First-principles data

The (110) facet of CuHg2AlTe4 [Pmn21, #31] (outermost layer Al, subsurface Te, from the bulk band edges) was studied in HSE, where its ionization energy equals 5.2 eV. Within r2SCAN+rVV10, the (11-20) surface of Ga7Te10 [R32] (ending in Te over 2 Te, from the bulk band edges) is found to have an ionization energy of 5.1 eV. The (001) facet of Pb2O3 [P21/c, #14] (outermost layer Pb (out of PbO), subsurface O, O (out of PbO), Pb, O, O, Pb, PbO, O, O, PbO and Pb, from the bulk band edges) was studied in HSE, where its ionization energy equals 5.9 eV. The (10-1) facet of cryolite-type Na3GaF6 (outermost layer F, subsurface F, from the bulk band edges) was studied in r²SCAN, where its ionization energy equals 8.9 eV.